Rb4TeSSe4 (Cm, #8) was studied in MACE-MPA-0 (machine-learned potential), where its energy of formation equals -0.8 eV/atom. AlGa$_3$Se$_3$S$_2$ (Cm) was studied in GGA-PBEsol, where its energy of formation equals -0.6 eV/atom. HfGeSe$_4$ (I4$_1$/a) was studied in PET-MAD-S 1.6 (machine-learned potential), where its energy of formation equals -0.7 eV/atom. Ru6GaGe (P-6m2) was studied in MS-B86bl, where its energy of formation equals 0.1 eV/atom. V$_2$In (I4/mmm) was studied in PET-OMAD-S (machine-learned potential), where its energy of formation equals 0.0 eV/atom. MgCu$_3$Zn$_2$ (P6$_3$/mmc) was studied in GGA-PBEsol, where its energy of formation equals -0.1 eV/atom. Within HSE, YWN$_3$ (Cmcm) is found to have an energy of formation of -1.0 eV/atom. Mg2ZnAl3Sb3Te3 (Cm) was studied in PBEsol+D3(BJ) (remark: doubtful: it includes the strain energy of another functional's geometry), where its energy of formation equals -0.3 eV/atom. Within TM, In$_3$Ga$_2$P$_4$Sb (Cm) (remark: doubtful: it includes the strain energy of another functional's geometry) is found to have an energy of formation of -0.2 eV/atom. CoTeBr (Pmmn) was studied in HSE (remark: doubtful: it includes the strain energy of another functional's geometry), where its energy of formation equals -0.4 eV/atom. CdHgOSe (Pca2$_1$) was studied in r2SCAN+rVV10 (remark: doubtful: it includes the strain energy of another functional's geometry), where its energy of formation equals -0.6 eV/atom. SrCd$_6$Zn$_4$ (P-6m2) was studied in HSE, where its energy of formation equals -0.1 eV/atom. Within r²SCAN, CsPbInBrCl5 (P1) is found to have an energy of formation of -1.6 eV/atom. ZrSnO$_4$ (C2/c) was studied in r2SCAN+rVV10 (remark: doubtful: it includes the strain energy of another functional's geometry), where its energy of formation equals -2.9 eV/atom. IrAl3 (Cmcm) was studied in r²SCAN, where its energy of formation equals -0.7 eV/atom. Within MACE-MPA-0 (machine-learned potential), Lu$_4$SnGeTe$_2$ (I-4) is found to have an energy of formation of -0.5 eV/atom. Ti$_6$IrCo (I4/mmm) was studied in r²SCAN, where its energy of formation equals -0.4 eV/atom. Within r2SCAN+rVV10+SOC, Al3GaP3Sb (Amm2) is found to have an energy of formation of -0.5 eV/atom. Within r²SCAN, Zr3RhNi2Ga3 (P-62m) is found to have an energy of formation of -0.7 eV/atom. AuCu$_2$Sn (Amm2) was studied in MACE-MPA-0 (machine-learned potential), where its energy of formation equals 0.0 eV/atom. NbTi$_2$Te$_6$ (C2/m) was studied in rVV10, where its energy of formation equals -0.5 eV/atom. Within r²SCAN, Rb2NaLaF6 (I4/m) (remark: doubtful: it includes the strain energy of another functional's geometry) is found to have an energy of formation of -3.5 eV/atom. Within PBEsol+D3(BJ), a sheet of MgSnSi2O6 (R3) (1 layer) (remark: doubtful: it includes the strain energy of another functional's geometry) is found to have an energy of formation of -2.4 eV/atom. Within OFR2, HfRuPtSi$_2$ (I-4m2) (remark: doubtful: it includes the strain energy of another functional's geometry) is found to have an energy of formation of -0.8 eV/atom. K$_2$Au$_2$ZrTe$_4$ (C222) was studied in SevenNet-l3i5 (machine-learned potential), where its energy of formation equals -0.8 eV/atom. Bi$_2$P$_2$TeS (Pmn2$_1$) was studied in GGA-PBEsol, where its energy of formation equals 0.0 eV/atom. Sr2HgAsSb (Cmc21) was studied in r²SCAN, where its energy of formation equals -1.0 eV/atom. ordered KTe$_{0.5}$Se$_{1.5}$ (P2$_1$/c) was studied in MACE-MPA-0 (machine-learned potential), where its energy of formation equals -0.7 eV/atom. Within vdW-DF-cx, Sr$_3$Al$_2$Ge$_4$ (C2/m) (remark: doubtful: it includes the strain energy of another functional's geometry) is found to have an energy of formation of -0.6 eV/atom. Cs2TcBr6 (Fm-3m) was studied in LDA (remark: doubtful: it includes the strain energy of another functional's geometry), where its energy of formation equals -1.3 eV/atom. Ti3Co2Cu (P4/mmm) was studied in GGA-PBEsol, where its energy of formation equals -0.3 eV/atom. Within GGA-PBEsol, NbO$_2$ (Pnma) is found to have an energy of formation of -2.5 eV/atom. Experiment gives NbO2 (I41/a) a formation enthalpy of -796.2 kJ/mol (298 K).